{"compound": "Cu2CdSiTe4", "space_group": "C2", "method": "PBEsol+D3(BJ)", "energy per atom referenced to the I-42m atomic arrangement [meV/atom]": 17.09}
{"compound": "Rb2CsNbO4", "space_group": "Ama2", "method": "vdW-DF2", "remark": "doubtful: it includes the strain energy of another functional's geometry", "energy per atom referenced to the I-42m atomic arrangement [meV/atom]": 25.31}
{"compound": "Cd4AsSe2I", "space_group": "Ama2", "method": "HSE", "energy per atom referenced to the I-42m atomic arrangement [meV/atom]": 6.448}
{"compound": "CdHg2ZnS4", "space_group": "C2", "method": "HSE", "energy per atom referenced to the I-42m atomic arrangement [meV/atom]": -0.486}
{"compound": "Cu2CdSiS4", "space_group": "C2", "method": "PET-OMat-S (machine-learned potential)", "energy per atom referenced to the I-42m atomic arrangement [meV/atom]": 19.54}
{"compound": "LiNaAl2Se4", "space_group": "Amm2", "method": "GGA-PBEsol", "energy per atom referenced to the I-42m atomic arrangement [meV/atom]": 7.128}
{"compound": "ZnIn2SnSb4", "space_group": "Amm2", "method": "PBEsol+D3(BJ)", "remark": "doubtful: it includes the strain energy of another functional's geometry", "energy per atom referenced to the I-42m atomic arrangement [meV/atom]": 9.838}
{"compound": "Cu2CdGeS4", "space_group": "C2", "method": "SCAN0", "remark": "doubtful: it includes the strain energy of another functional's geometry", "energy per atom referenced to the I-42m atomic arrangement [meV/atom]": 17.80}
{"compound": "Ir6SnGe", "space_group": "P4/nbm", "method": "DFT-LDA", "remark": "doubtful: it includes the strain energy of another functional's geometry", "energy per atom referenced to the I-42m atomic arrangement [meV/atom]": -7.202}
{"compound": "Cu2HgSnTe4", "space_group": "Ama2", "method": "GGA-PBEsol", "energy per atom referenced to the I-42m atomic arrangement [meV/atom]": 11.69}
{"compound": "In3AlSb4", "space_group": "Pc", "method": "r2SCAN+rVV10", "remark": "doubtful: it includes the strain energy of another functional's geometry", "energy per atom referenced to the I-42m atomic arrangement [meV/atom]": 3.308}
{"compound": "Cd3HgTe4", "space_group": "Pmm2", "method": "Stillinger-Weber (force field)", "energy per atom referenced to the I-42m atomic arrangement [meV/atom]": 0.006}
{"compound": "Cu2CdSnTe4", "space_group": "P1", "method": "PET-OMAD-S (machine-learned potential)", "energy per atom referenced to the I-42m atomic arrangement [meV/atom]": 46.97}
{"compound": "BeCu2SiS4", "space_group": "Aem2", "method": "r²SCAN", "energy per atom referenced to the I-42m atomic arrangement [meV/atom]": -19.51}
{"compound": "In4PAsSb2", "space_group": "C2", "method": "PET-OMAD-S (machine-learned potential)", "energy per atom referenced to the I-42m atomic arrangement [meV/atom]": -14.71}
{"compound": "Cu2InAlSe4", "space_group": "Aem2", "method": "DFT-LDA", "remark": "doubtful: it includes the strain energy of another functional's geometry", "energy per atom referenced to the I-42m atomic arrangement [meV/atom]": 31.16}
{"compound": "kesterite Ag2CdSnSe4", "method": "SCAN+rVV10", "remark": "doubtful: it includes the strain energy of another functional's geometry", "energy per atom referenced to the I-42m atomic arrangement [meV/atom]": -6.846}
{"compound": "Cu2MoSe4", "space_group": "C2", "method": "r2SCAN+rVV10", "energy per atom referenced to the I-42m atomic arrangement [meV/atom]": 90.23}
{"compound": "MgGa2SiAs4", "space_group": "Ama2", "method": "PET-OMAD-S (machine-learned potential)", "energy per atom referenced to the I-42m atomic arrangement [meV/atom]": 36.95}
{"compound": "Cd2GeSe4", "space_group": "Ama2", "method": "LAK", "remark": "doubtful: it includes the strain energy of another functional's geometry", "energy per atom referenced to the I-42m atomic arrangement [meV/atom]": 112.4}
{"compound": "Rb2ZnGeSe4", "space_group": "P4/nbm", "method": "PBEsol+D3(BJ)", "remark": "doubtful: it includes the strain energy of another functional's geometry", "energy per atom referenced to the I-42m atomic arrangement [meV/atom]": 9.056}
{"compound": "CdHg3S4", "space_group": "Pmm2", "method": "r²SCAN", "energy per atom referenced to the I-42m atomic arrangement [meV/atom]": -0.376}
{"compound": "Rb2CdPbTe4", "space_group": "P42/mcm", "method": "MS-B86bl", "remark": "doubtful: it includes the strain energy of another functional's geometry", "energy per atom referenced to the I-42m atomic arrangement [meV/atom]": 51.71}
{"compound": "MgAg2GeTe4", "space_group": "Ama2", "method": "GGA-PBEsol", "energy per atom referenced to the I-42m atomic arrangement [meV/atom]": -1.454}
{"compound": "Cu2CdHfSe4", "space_group": "Aem2", "method": "SG4", "remark": "doubtful: it includes the strain energy of another functional's geometry", "energy per atom referenced to the I-42m atomic arrangement [meV/atom]": 67.29}
{"compound": "Li3AgI4", "space_group": "Pmm2", "method": "HSE", "energy per atom referenced to the I-42m atomic arrangement [meV/atom]": 0.395}
{"compound": "AuCu2GaTe4", "space_group": "Amm2", "method": "r²SCAN", "remark": "doubtful", "energy per atom referenced to the I-42m atomic arrangement [meV/atom]": -8.391}
{"compound": "Li2HgSiSe4", "space_group": "Ama2", "method": "HISS", "remark": "doubtful: it includes the strain energy of another functional's geometry", "energy per atom referenced to the I-42m atomic arrangement [meV/atom]": 0.944}
{"compound": "In4AsSb3", "space_group": "Pmm2", "method": "PET-OMat-S (machine-learned potential)", "energy per atom referenced to the I-42m atomic arrangement [meV/atom]": 1.579}
{"compound": "Hg4SSeTe2", "space_group": "C2", "method": "PET-OMat-S+D3(BJ) (machine-learned potential)", "energy per atom referenced to the I-42m atomic arrangement [meV/atom]": -8.227}
{"compound": "Cu2ZnGeTe4", "space_group": "Ama2", "method": "DFT-LDA", "remark": "doubtful: it includes the strain energy of another functional's geometry", "energy per atom referenced to the I-42m atomic arrangement [meV/atom]": 2.014}
{"compound": "Cd2SnGeAs4", "space_group": "C2", "method": "r²SCAN", "energy per atom referenced to the I-42m atomic arrangement [meV/atom]": -40.88}